| Compound | Space group | Case | Method | Average DOS within approximately ±0.4 eV of the Fermi level [states/eV per atom] |
|---|---|---|---|---|
| Rh3PtGa2 | P2/m, no. 10 | neutral platinum-site vacancy (VPt), 24-site supercell | r2SCAN+rVV10 | 0.704 |